DFT results

Crystal & Symmetry & Theory & Remark & Result \\
\hline
Na4HgSe3 & Cc, no. 9 & r2SCAN+rVV10 & - & avg. Bader charge (Na) 0.84 e; avg. Bader charge (Hg) 0.25 e; avg. Bader charge (Se) -1.20 e \\
Sr2Cu3AgP4 & P-4m2, no. 115 & r²SCAN & metallic, and in good metals electrons carry most of the heat & bulk modulus divided by modulus of rigidity 2.42; longitudinal speed of sound 4.97 km/s; transverse speed of sound 2.57 km/s; vm 2.87 km/s; Debye temperature θD 329 K; amorphous limit of the lattice thermal conductivity 0.83 W/(m K) \\